DFT results

reaction Zr(MeCp)(CH3)* → Zr(CH3)* + (MeCp)* on Al-terminated D023-ZrAl3(110); rev-vdW-DF2; Zr-C distance in the transition state (breaking bond): 3.15 Å; magnitude of the transition state's imaginary frequency (rigid slab): 62 cm-1; net Bader charge on the adsorbate in the transition state: -0.03 e; zero-point correction to the forward barrier: -0.14 eV